| crystal | space group | system | theory | remark | transition level above valence band (+2/+1) [eV] | transition level below conduction band (+2/+1) [eV] | transition level above valence band (+1/0) [eV] | transition level below conduction band (+1/0) [eV] | transition level above valence band (0/-2) [eV] | transition level below conduction band (0/-2) [eV] |
|---|---|---|---|---|---|---|---|---|---|---|
| Ba8In8O19 | Cm | V_{O}, crystallographic site 4b, atomic coordinates (0.22, 0.11, 0.26) | DD-RSH-CAM | further charges may be stable | 0.89 | 2.52 | 1.49 | 1.93 | 3.08 | 0.33 |